- CuHg2GaTeS3 (P1, No. 1): HSE06 calculated band gap 0.86 eV
- CsY2TlSe4 (P-6m2), +1% uniaxial strain along [0001]: PBEsol volume 29.5 Å³/atom